Within DFT-LDA, trigonal In5 S9 Sb1 (#157) is found to have a V/N of 22 Å³ per atom.

In2BiSe (P4/mmm) was studied in GAM, where its N(E) within ~0.2 eV of E$_F$ equals 0.468 states/eV per atom and its mean magnitude of the group velocity on the Fermi surface equals 7.747 10⁵ m/s.

Within DFT (PBEsol), MgPb3Hg2Te6 (C2) is found to have a computed band gap of 0.6 eV.

orthorhombic Ga1 Pd2 Pt6 (#44) was studied in DFT-LDA, where its N(E) within ~0.2 eV of E$_F$ equals 1.025 states/eV per atom.